{"compound": "monoclinic SrPb₄Er₄Se₁₁", "space_group": "C2/m, monoclinic", "method": "PBEsol", "remark": "4f moments left out", "net magnetization [Bohr magnetons per atom]": 0.00}
{"compound": "tetragonal CsNi₂As₂", "space_group": "I4/mmm, tetragonal", "method": "r2SCAN+rVV10", "net magnetization [Bohr magnetons per atom]": 0.00}
{"compound": "tetragonal LaCoGe₃", "space_group": "I4mm, tetragonal", "method": "r2SCAN", "net magnetization [Bohr magnetons per atom]": 0.00}
{"compound": "tetragonal Hf₂TaNiH₄", "space_group": "P4/mmm, tetragonal", "method": "r2SCAN", "net magnetization [Bohr magnetons per atom]": 0.00}